Computed values

r2SCAN ΔSCF on r2SCAN+rVV10 geometries predicts that a surface Ge atom (bonded to 3 Ge, and to Ti of the adsorbate; 0.4 Å below the adsorbate-free surface's top heavy atom) beside the adsorbed product of the step TiCl4 → TiCl3* + Cl* on adsorbate-free Ge(100) with buckled Ge-Ge dimers in a p(2×2) arrangement (surface coverage 0.78 nm⁻²) (remark: its lab check passed, but had no case like this; a 3p hole stands in for the 3d one; the product may have lower forms) has a Ge 3d5/2 BE (vs. E<sub>vac</sub> of the adsorbate-free surface, one-point calibration to experiment) of 33.59 eV, a ΔE<sub>B</sub>(Ge 3d5/2) relative to the substrate line of -0.21 eV, a ΔBE_initial(Ge 3d5/2) vs. substrate peak of -0.13 eV and a Ge 3d5/2 core-level shift from the substrate line (final-state part only) of -0.08 eV.